Relaxed structures from a DFT study of the aqueous equilibrium [Ti(H2O)6]³⁺ + NO3⁻ ⇌ [Ti(NO3)(H2O)5]²⁺ + H2O; ligand, in any protonation state: nitrate

They can include metastable forms and fragments. Learned potentials proposed many of the starting structures.

A dissolved species (10 H, 1 N, 8 O and 1 Ti atoms, charge +2, doublet), relaxed in B3LYP-D4 in a continuum of water:
20
pbc="F F F"
Ti -0.032 0.032 0.085
O -2.065 0.044 0.862
N -2.581 0.504 -0.207
O -1.713 0.709 -1.116
O -3.759 0.722 -0.343
O 0.247 1.947 0.826
O 0.07 -0.748 2.031
O 0.766 0.636 -1.765
O -0.284 -1.889 -0.655
O 2.038 -0.327 0.376
H 1.633 0.308 -2.059
H 0.464 -2.453 -0.915
H 1.126 2.351 0.923
H 0.883 -1.21 2.299
H 2.661 0.419 0.347
H 2.467 -1.07 -0.083
H -0.395 2.665 0.698
H -0.681 -1.21 2.44
H -1.051 -2.153 -1.19
H 0.206 0.723 -2.555

A dissolved species (12 H, 1 N, 9 O and 1 Ti atoms, charge +2, doublet), relaxed in B3LYP-D4 in a continuum of water:
23
pbc="F F F"
Ti 0.021 0.027 -0.1
O 0.44 -1.423 -3.634
N 0.318 -0.953 -2.526
O -0.013 0.25 -2.306
O 0.506 -1.624 -1.459
O 1.281 1.772 -0.453
O -0.085 0.956 1.838
O -1.946 -0.811 -0.574
O -1.305 1.726 -0.396
O 2.048 -0.511 0.457
O -0.232 -1.698 1.195
H 2.166 1.759 -0.055
H 0.893 2.642 -0.264
H 0.612 1.584 2.089
H -0.262 0.41 2.621
H -2.696 -0.493 -0.044
H -2.037 -1.777 -0.622
H -1.856 1.959 0.371
H -1.896 1.711 -1.167
H 2.305 -0.444 1.392
H 2.386 -1.365 0.138
H 0.443 -1.879 1.871
H -1.093 -1.819 1.63

A dissolved species (14 H, 1 N, 10 O and 1 Ti atoms, charge +2, doublet), relaxed in B3LYP-D4 in a continuum of water:
26
pbc="F F F"
Ti -0.146 -0.128 0.007
O 1.631 0.972 0.646
N 2.306 1.83 -0.026
O 2.954 2.673 0.588
O 2.297 1.775 -1.268
O -2.316 -0.21 0.332
O -0.669 1.984 -0.134
O 1.307 -0.731 -1.478
O -0.846 -2.166 -0.444
O 1.079 -1.569 1.12
O -1.029 0.209 -1.98
O -0.462 0.484 2.089
H -2.727 0.571 0.737
H -2.635 -0.976 0.837
H -1.034 2.393 0.667
H -1.243 2.244 -0.872
H 1.939 -1.411 -1.193
H 1.837 0.07 -1.696
H -0.144 -2.828 -0.556
H -1.428 -2.264 -1.216
H 1.874 -1.181 1.523
H 0.623 -2.043 1.836
H -1.983 0.028 -2.036
H -0.61 -0.294 -2.698
H -0.927 -0.155 2.655
H 0.354 0.721 2.561

A dissolved species (10 H, 1 N, 8 O and 1 Ti atoms, charge +2, doublet), relaxed in B3LYP-D4 in a continuum of water:
20
pbc="F F F"
Ti 0.037 0.054 0.061
O 2.053 0.87 0.098
N 2.615 -0.23 -0.21
O 1.775 -1.175 -0.373
O 3.806 -0.365 -0.333
O -0.688 -1.876 -0.358
O -0.144 0.542 -1.949
O -2.047 0.309 0.368
O 0.192 -0.433 2.067
O -0.152 2.086 0.549
H -0.147 -2.517 -0.85
H -1.611 -2.009 -0.632
H -0.994 0.535 -2.419
H 0.553 0.359 -2.601
H -2.478 -0.142 1.114
H -2.659 0.253 -0.386
H -0.566 -0.697 2.614
H 0.994 -0.805 2.471
H -1.035 2.491 0.504
H 0.496 2.753 0.266

A dissolved species with 12 outer waters (34 H, 1 N, 20 O and 1 Ti atoms, charge +2, doublet), relaxed in B3LYP-D4 in a continuum of water:
56
pbc="F F F"
Ti 1.043 -0.663 0.696
O 3.21 -0.183 0.917
N 3.597 -1.286 0.429
O 2.638 -2.051 0.093
O 4.765 -1.587 0.296
O 0.156 -2.517 0.328
O 1.009 -0.09 -1.342
O -0.998 -0.175 0.929
O 1.082 -1.177 2.732
O 1.17 1.354 1.125
H 0.387 -3.097 -0.469
H -0.803 -2.582 0.452
H 0.479 0.737 -1.493
H 0.604 -0.744 -1.976
H -1.43 -0.645 1.684
H -1.574 -0.252 0.125
H 0.175 -1.356 3.088
H 1.492 -0.471 3.302
H 0.353 1.924 1.07
H 1.909 1.886 0.685
O -0.317 -0.935 -5.621
H -0.21 0.023 -5.739
H -1.113 -1.155 -6.13
O -2.038 -4.161 2.32
H -2.767 -4.233 1.684
H -1.256 -4.461 1.829
O -3.184 2.066 1.916
H -3.088 1.102 1.852
H -3.995 2.264 1.421
O -0.689 1.979 -1.733
H -0.551 2.634 -2.432
H -0.788 2.483 -0.889
O -1.571 -1.606 3.127
H -2.114 -1.377 3.896
H -1.794 -2.542 2.887
O 1.397 4.561 -1.426
H 0.502 4.455 -1.066
H 1.61 5.497 -1.285
O -2.277 -0.228 -1.456
H -3.237 -0.121 -1.536
H -1.883 0.644 -1.698
O -0.423 -1.667 -2.981
H -0.426 -1.392 -3.93
H -1.24 -1.299 -2.578
O -0.905 3.004 0.781
H -1.761 2.724 1.198
H -0.759 3.926 1.043
O 0.651 -3.858 -1.846
H 0.216 -3.17 -2.41
H 0.114 -4.659 -1.945
O 2.993 2.816 -0.041
H 3.496 2.294 -0.684
H 2.469 3.463 -0.576
O 2.161 1.015 3.827
H 1.666 1.444 4.543
H 1.848 1.445 3.006

A dissolved species with 12 outer waters (34 H, 1 N, 20 O and 1 Ti atoms, charge +2, doublet), relaxed in B3LYP-D4 in a continuum of water:
56
pbc="F F F"
Ti 0.556 -0.04 0.738
O 2.456 0.886 1.453
N 3.159 -0.158 1.276
O 2.497 -1.128 0.8
O 4.341 -0.217 1.538
O 0.141 -2.062 0.406
O 0.93 0.064 -1.36
O -1.518 0.069 0.511
O 0.145 -0.322 2.731
O 0.296 1.996 0.638
H 0.884 -2.662 0.239
H -0.617 -2.352 -0.199
H 0.326 0.686 -1.849
H 0.868 -0.805 -1.862
H -2.025 -0.442 1.192
H -1.96 -0.055 -0.369
H -0.691 -0.789 2.952
H 0.833 -0.466 3.451
H -0.532 2.37 0.243
H 1.058 2.584 0.34
O -1.794 -2.851 -1.139
H -2.405 -3.179 -0.441
H -2.192 -2.022 -1.485
O 2.047 -0.575 4.512
H 2.45 0.328 4.492
H 1.754 -0.711 5.426
O 3.11 1.919 4.067
H 2.925 1.842 3.112
H 2.545 2.645 4.373
O -2.412 -1.398 2.572
H -2.697 -2.253 2.168
H -3.145 -1.113 3.137
O -0.81 1.635 -2.686
H -1.175 2.293 -2.048
H -0.52 2.138 -3.462
O -1.82 3.128 -0.62
H -2.716 2.857 -0.362
H -1.827 4.098 -0.602
O -2.604 -0.313 -1.931
H -3.523 -0.036 -2.063
H -2.051 0.333 -2.425
O 0.639 -2.137 -2.81
H 0.196 -1.735 -3.597
H -0.059 -2.657 -2.376
O 2.322 3.45 -0.219
H 2.788 2.771 -0.772
H 2.045 4.141 -0.839
O -0.658 -0.846 -4.865
H -0.888 0.009 -4.466
H -0.11 -0.621 -5.633
O -3.188 -3.646 1.15
H -2.864 -4.502 1.476
H -4.153 -3.746 1.109
O 3.407 1.335 -1.56
H 2.575 0.81 -1.578
H 3.659 1.447 -2.488

A dissolved species with 12 outer waters (38 H, 1 N, 22 O and 1 Ti atoms, charge +2, doublet), relaxed in B3LYP-D4 in a continuum of water:
62
pbc="F F F"
Ti -0.887 0.229 -0.25
O 0.388 2.018 -0.013
N 0.911 2.73 -0.927
O 1.268 3.882 -0.651
O 1.07 2.264 -2.069
O -3.021 -0.389 0.043
O -2.013 1.932 -1.013
O 0.922 -0.312 -1.312
O -0.993 -1.989 -0.224
O 0.433 -0.525 1.309
O -1.437 -0.201 -2.35
O -1.606 1.193 1.59
H -3.516 0.333 0.463
H -3.159 -1.177 0.63
H -2.257 2.698 -0.413
H -2.8 1.742 -1.546
H 1.74 -0.591 -0.812
H 1.172 0.481 -1.835
H -0.145 -2.395 0.017
H -1.268 -2.418 -1.05
H 1.107 0.103 1.683
H -0.105 -0.832 2.074
H -2.398 -0.336 -2.547
H -0.958 -0.935 -2.791
H -1.758 0.484 2.258
H -0.986 1.816 2.049
O 4.848 -5.016 -2.194
H 4.293 -5.653 -1.716
H 5.079 -5.471 -3.02
O 0.109 2.73 3.045
H 0.955 2.246 2.876
H -0.038 2.691 4.002
O -0.315 4.951 1.476
H -0.145 4.238 2.135
H 0.28 4.71 0.738
O -4.131 -0.46 -2.516
H -4.486 -1.302 -2.841
H -4.021 -0.579 -1.55
O 3.675 -2.551 -2.583
H 2.801 -2.681 -2.986
H 4.049 -3.458 -2.469
O -3.431 -2.487 1.732
H -3.193 -3.364 1.393
H -4.328 -2.583 2.09
O 3.252 -1.118 -0.35
H 3.478 -1.699 -1.128
H 3.269 -1.687 0.434
O -2.668 4.056 0.428
H -3.235 3.822 1.179
H -1.837 4.418 0.837
O 2.244 1.191 2.362
H 2.804 0.815 3.058
H 2.855 1.407 1.607
O 0.363 -2.188 -3.275
H 0.759 -1.685 -2.531
H 0.145 -3.055 -2.901
O -1.535 -1.071 3.137
H -1.546 -1.171 4.1
H -2.221 -1.679 2.779
O 3.754 1.541 0.158
H 3.721 0.592 -0.103
H 4.693 1.741 0.285

A dissolved species with 12 outer waters (38 H, 1 N, 22 O and 1 Ti atoms, charge +2, doublet), relaxed in B3LYP-D4 in a continuum of water:
62
pbc="F F F"
Ti 0.363 0.486 -0.583
O 2.178 1.65 -0.211
N 2.716 2.55 -0.93
O 3.285 3.487 -0.354
O 2.676 2.462 -2.166
O -1.787 0.38 -0.023
O -0.215 2.606 -0.762
O 1.83 -0.224 -2.105
O -0.337 -1.549 -1.039
O 1.652 -0.856 0.513
O -0.471 0.812 -2.58
O 0.211 1.255 1.454
H -2.139 1.168 0.467
H -1.964 -0.392 0.553
H -0.25 2.997 0.125
H -1.101 2.813 -1.167
H 2.515 -0.741 -1.65
H 2.282 0.572 -2.452
H 0.336 -2.277 -1.125
H -0.979 -1.676 -1.785
H 2.269 -0.46 1.178
H 1.296 -1.671 0.943
H -1.437 0.894 -2.637
H -0.224 0.171 -3.297
H -0.117 0.615 2.147
H 0.991 1.72 1.825
O 1.701 -1.679 3.95
H 2.029 -1.894 4.836
H 2.348 -1.045 3.557
O -2.919 2.538 1.171
H -2.339 3.035 1.77
H -3.726 2.366 1.681
O -3.386 0.409 -2.263
H -4.351 0.416 -2.18
H -3.027 0.316 -1.35
O -1.75 -2.183 1.224
H -2.537 -2.739 1.129
H -1.302 -2.174 0.346
O 2.448 2.682 2.434
H 2.806 3.114 1.635
H 2.512 3.331 3.151
O 3.249 0.069 2.515
H 4.209 -0.035 2.434
H 3.081 1.04 2.579
O -0.125 -0.954 -4.601
H 0.676 -1.494 -4.52
H -0.842 -1.499 -4.208
O 0.881 -3.181 1.784
H -0.086 -3.045 1.807
H 1.211 -2.828 2.642
O 1.408 -3.603 -0.973
H 1.047 -4.436 -1.312
H 1.355 -3.679 0.003
O -2.726 3.21 -1.566
H -2.997 3.115 -0.629
H -3.064 2.397 -1.989
O -0.716 -0.482 3.246
H -1.132 -1.132 2.644
H 0.085 -0.934 3.595
O -2.149 -1.928 -3.028
H -2.747 -1.161 -2.857
H -2.703 -2.723 -2.994
